DFT results

Crystal, Space group, Method, Total magnetic moment per atom [μ_B/atom]
MnFe2Co3, #123, PBEsol+SOC, 2.29